First-principles data

Compound & Space group & Functional & G$_{Hill}$ [GPa] & Polycrystalline Young's modulus (Hill) [GPa] & Poisson's ratio (Voigt–Reuss–Hill average) & v$_L$ (polycrystal) [km s⁻¹] & Transverse acoustic velocity v$_T$ in polycrystalline form [km s⁻¹] & Debye temperature from elastic wave velocities [K] \\
\hline
Cs$_4$Au$_2$HCl & P2/m, #10 & PBEsol & 5.25 & 13.57 & 0.292 & 1.914 & 1.036 & 99.99 \\
YLuCu$_2$Te$_4$ & P2/m, #10 & PET-OMat-S (machine-learned potential) & 20.04 & 51.59 & 0.287 & 3.169 & 1.732 & 189.3 \\